Computed values

Q: What does PBEsol give for Bi substituting for Se in CdHgSe2 (space group P-4m2) (25% Bi)?
A: The calculated electronic gap between occupied and empty levels is 0.000 eV.

Q: What does r2SCAN give for the (10-11) facet of AlB2 (space group P6/mmm, No. 191) (slab thickness = 12.2 Å) (remark: doubtful: it includes the strain energy of another functional's geometry)?
A: The surface formation energy is 1.5 J m⁻².

Task: estimate the RPBE result for Cd2Ag2AsPO8 (space group Amm2).
Answer: conduction-band effective mass 0.31 m₀

Experiment gives SnO2 (P42/mnm) a work function of 4.9 eV.
Q: What does PBEsol give for the (001) facet of anatase-type SnO2 (space group I41/amd, No. 141) (slab thickness = 15.6 Å) (remark: doubtful: the k-mesh, or the interpolation on it, may be too coarse)?
A: The E_vac − E_F is 6.1 eV.

Q: What does HSE06 give for the (100) facet of SnSi2Ge3 (space group Pmn21, No. 31) (slab thickness 4.0 Å, H-passivated)?
A: The calculated direct gap E_g,dir is 2.801 eV.

Q: What does r²SCAN+rVV10+SOC give for HfSiC2 (space group P3m1, No. 156)?
A: The calculated maximum gap around the Fermi energy is 1.010 eV and the calculated electronic gap between occupied and empty levels is 1.010 eV.

Task: estimate the MACE-MPA-0 (machine-learned potential) result for the (001) facet of SnBi (space group Cmce, No. 64) (slab thickness = 13.0 Å).
Answer: surface formation energy 0.2 J m⁻²

Q: What does rev-vdW-DF2 give for a sheet of α-MoO3 (space group Pnma) (2 layers)?
A: The conduction-band effective mass is 0.61 m₀.

Q: What does LDA give for a Rb(Cs) center in Cs2CuF6 (space group Fm-3m, No. 225) (25% Rb doping) (remark: doubtful: the average over energy may be far from the value at the Fermi level itself, and can even change the other way)?
A: The density of electronic states g(E) within roughly 0.4 eV on either side of the Fermi level is 0.321 states/eV per atom and the spin polarisation of the electronic states near the Fermi level is 92.65 %.

Measurements on AgCl (Fm-3m) find an electron affinity of 3 eV.
Q: What does LDA give for the (001) surface of rock-salt AgCl (space group Fm-3m) (8.4 Å film)?
A: The electron affinity χ is 5.0 eV.

Q: What does PBE give for a neutral As vacancy (site 1 of 4) in Ga3AlAs4 (space group P3m1) (32-atom cell)?
A: The average displacement of first-nearest-neighbor atoms away from the defect site is -0.155 angstrom and the maximum host-atom displacement is 0.594 angstrom.

Measurements on HfO2 (phase not stated) find a formation enthalpy of -1113 kJ/mol (298 K).
Q: What does revPBE give for rutile HfO2 (space group P42/mnm) (remark: doubtful: it includes the strain energy of another functional's geometry)?
A: The formation energy from the elements is -3.4 eV/atom.

Q: What does PBEsol give for InAlSb2 (space group P-4m2, No. 115) (with +1% equibiaxial strain applied parallel to (001))?
A: The lattice parameter a is 4.526 angstrom and the unit-cell edge length c is 6.264 angstrom.

Task: estimate the PBE result for a N(O) center (next to 2 Hf and 1 Ti) in HfTiO4 (space group I-4m2, No. 119) (1 in every 20 substituted).
Answer: lattice parameter a 3.936 angstrom, unit-cell edge length c 10.15 angstrom, mean dopant-site bond length (CN = 3) 2.071 angstrom and volume change per atom 0.728 %

Q: What does r2SCAN give for the (11-20) surface of ThCu2 (space group P6/mmm) (10.8 Å film)?
A: The mean nearest-neighbor separation is 2.657 angstrom, the distance between the top and bottom atomic planes of the slab is 8.615 angstrom and the minimum interatomic distance is 2.459 angstrom.

Q: What does PBE give for the (110) surface of TiTaC2 (space group P4/mmm) (6.6 Å film)?
A: The E_vac − E_F is 3.6 eV.

Q: What does PBEsol give for AlInGaAs3 (space group P1)?
A: The harmonic average of the effective mass of holes over crystal directions is 0.103 m₀ and the mixing enthalpy with respect to Cc In2GaAs3 and Cc Al2GaAs3 is 2.197 meV/atom.

Task: estimate the PBEsol result for the (11-20) surface of FeNiTe2 (space group P-3m1) (7.8 Å film) (remark: doubtful).
Answer: mean nearest-neighbor separation 2.478 angstrom, distance between the top and bottom atomic planes of the slab 7.795 angstrom and minimum interatomic distance 2.467 angstrom

Q: What does HSE06+D3(BJ)-ATM give for Al2Ga2PAs2Sb (space group P2, No. 3) (remark: doubtful: it includes the strain energy of another functional's geometry)?
A: The mixing enthalpy with respect to P-42m Ga4PAs2Sb and P-42m Al4PAs2Sb is 2.088 meV/atom.

Task: estimate the PBEsol result for the (11-20) facet of TiS (space group P-6m2, No. 187) (slab thickness = 9.7 Å).
Answer: density of electronic states g(E) within roughly 0.2 eV on either side of the Fermi level 0.901 states/eV per atom

Task: estimate the PBE result for the (11-20) facet of PbCdSSe (space group R3m, No. 160) (slab thickness = 4.0 Å) (remark: doubtful: it includes the strain energy of another functional's geometry).
Answer: surface formation energy 0.1 J m⁻²

Q: What does PBEsol give for Co2Zn11 (space group I-43m, No. 217) (remark: doubtful)?
A: The density of electronic states g(E) within roughly 0.4 eV on either side of the Fermi level is 0.413 states/eV per atom.

Task: estimate the PBEsol result for HfMoCN (space group P3m1, No. 156).
Answer: lattice parameter a 2.970 angstrom, unit-cell edge length c 5.726 angstrom, calculated density 11.41 g/cc, mean nearest-neighbor separation 2.198 angstrom and average distance d_avg from Mo to the 6 nearest atoms 2.171 angstrom

When Cu (Fm-3m) is measured, the mean surface energy is 1.67 J/m².
Task: estimate the PBEsol result for the (10-11) facet of hcp Cu (space group P63/mmc, No. 194) (slab thickness = 5.9 Å).
Answer: surface formation energy 2.1 J m⁻²

Q: What does SevenNet-0 (machine-learned potential) give for the (110) surface of CsCl-type RuSi (space group Pm-3m) (4.1 Å film)?
A: The surface formation energy is 1.0 J m⁻².

Q: What does PW91 give for a neutral v(Si) center (site 4 of 4) in SiGe (space group Pm, No. 6) (Ge-rich limit, 32-atom supercell) (remark: doubtful: it includes the strain energy of another functional's geometry)?
A: The E_form is 2.7 eV.

Task: estimate the revPBE result for HfZrGe2O8 (space group I-4, No. 82) (remark: doubtful: it includes the strain energy of another functional's geometry).
Answer: formation energy from the elements -2.4 eV/atom

Q: What does vdW-DF give for the (100) facet of YCuAs2 (space group P4/nmm, No. 129) (slab thickness = 3.9 Å) (remark: doubtful: it includes the strain energy of another functional's geometry)?
A: The surface formation energy is 1.0 J m⁻².

Task: estimate the PBEsol result for an isolated sheet of Ti2N2FBr (remark: doubtful).
Answer: ionization potential 6.4 eV

Task: estimate the EAM (force field) result for the (010) surface of CuAl3 (space group C2/m) (6.9 Å film).
Answer: surface formation energy 1.2 J m⁻²

Task: estimate the PBE result for substitutional vanadium on the Ti site in anti-CdI2-type Ti2O (25% V doping).
Answer: lattice parameter a 2.946 angstrom, unit-cell edge length c 4.752 angstrom, mean dopant-site bond length (CN = 3) 2.081 angstrom and volume change per atom -3.408 %

Q: What does PBE+D3 give for MgCdHgTe3 (space group C222)?
A: The formation energy from the elements is -0.4 eV/atom.